ordered Sr0.2Ca0.8O (C2/m)
functional: PBEsol+D3(BJ)
remark: doubtful
CBM effective mass: 0.54 m_0

HgV2O6 (mercury(II) metavanadate) (Amm2)
functional: r2SCAN
CBM effective mass: 1.13 m_0

HfZr2S3Se3 (P3m1)
functional: r²SCAN+D3(BJ)
CBM effective mass: 0.62 m_0

Al6AsSb5 (P3m1)
functional: TASK
CBM effective mass: 0.21 m_0